Computed values

Within r²SCAN, an O atom (bonded to 1 Ga and 2 Zn; 3.45 Å from the defect) at an O vacancy holding two H (charge +2; as one H on metal and a hydroxyl; the missing O was bonded to 2 In and 1 Ga; nearest metals Ga at 1.7 Å, In at 2.0 Å, In at 2.3 Å, In at 3.6 Å and Zn at 4.6 Å) in amorphous InGaZnO4 of low density (4.75 g/cm³) (remark: such values missed their lab check; a learned potential made the glass) is found to have a quadrupole coupling C_Q of ¹⁷O of 5.49 MHz and a field-gradient asymmetry η of 0.26.